Computed values

When BaPd₂S₃ in P2₁/m, no. 11 is calculated with HSE06, on the structure from r2SCAN+rVV10, the electronic contribution to the relative permittivity at the HSE06 level is 7.57.

When SbSiTe₃ in R3̄, no. 148 is calculated with HSE06, on the structure from r2SCAN, the electronic contribution to the relative permittivity at the HSE06 level is 13.17.

We ran HSE06, on the structure from r2SCAN on Mg₂Ge₃O₈ in C2/m, no. 12 and found that its electronic contribution to the relative permittivity at the HSE06 level is 3.20.

We ran HSE06, on the structure from r2SCAN+rVV10 on Lu₂TiO₅ in Cmcm, no. 63 and found that its electronic contribution to the relative permittivity at the HSE06 level is 3.85.

When chalcopyrite AgGaS2 in I-42d is calculated with HSE06, on the structure from r2SCAN, the electronic contribution to the relative permittivity at the HSE06 level is 5.73. As measured, AgGaS2 (I-42d) has an electronic permittivity of 5.7 (chalcopyrite).

When CdGa₂Se₄ in I4/m, no. 87 is calculated with HSE06, on the structure from r2SCAN+rVV10, the electronic contribution to the relative permittivity at the HSE06 level is 6.49. When CdGa2Se4 (I-4) is measured, the electronic permittivity is 6.2 (along c).

We ran HSE06, on the structure from r2SCANh on AgCu2TaS4 in P-42m and found that its electronic contribution to the relative permittivity at the HSE06 level is 4.79.

When Al₂CTe in I4̄2d, no. 122 is calculated with HSE06, on the structure from r2SCAN, the electronic contribution to the relative permittivity at the HSE06 level is 8.17.

We ran HSE06, on the structure from r2SCAN on ferroelectric LiTaO₃ in R3c, no. 161 and found that its electronic contribution to the relative permittivity at the HSE06 level is 4.33. When it is measured, the electronic permittivity is 4.5 (single crystal, in the basal plane, 300 K, infrared reflectivity fit).

We ran HSE06, on the structure from r2SCAN on Gd3WO6(BO3) in P63 and found that its electronic contribution to the relative permittivity at the HSE06 level is 3.99.

When ZnTe is calculated with HSE06, on the structure from r2SCAN+rVV10, the electronic contribution to the relative permittivity at the HSE06 level is 7.33. Experiment gives ZnTe (F-43m) an electronic permittivity of 7.4.

We ran HSE06, on the structure from r2SCAN on Al₂SnO₄ in Ama2, no. 40 and found that its electronic contribution to the relative permittivity at the HSE06 level is 3.37.